{"compound": "Sr(N3)2", "space_group": "Fddd", "method": "derived from VASP (r2SCAN) and from the RPA on formation and cohesion (on r2SCAN's orbitals)", "formation energy difference (RPA − DFT) [eV per atom]": 0.21}
{"compound": "tetragonal Cs₂NaScF₆ (cesium sodium scandium fluoride)", "space_group": "P4/mmm", "method": "r2SCAN meta-GGA", "mean atomic volume [Å^3/atom]": 17.4}